{"compound": "alpha-cristobalite SiO2 (101) surface carrying 4.9 × 10¹⁴ single silanols/cm²", "system": "band of the Si-O stretch of OH bonded to Si (mixed with the motion of the slab's own bonds; the lower in wavenumber of 2 such; one mode per cell) at the reacting site before the step Hf-O-H* + SiMe3(NMe2) → Hf-O-SiMe3* + HNMe2 (earlier: HfCl4 binds at O-H and loses Cl as HCl, then H2O replaces the grafted group's Cl with OH, releasing HCl (three times)), computational cell 1.6 nm² in area", "method": "PBEsol", "remark": "not checked against measurements; rough, from few k-points", "infrared intensity per cell, sum of the two in-plane polarizations [km/mol]": 160}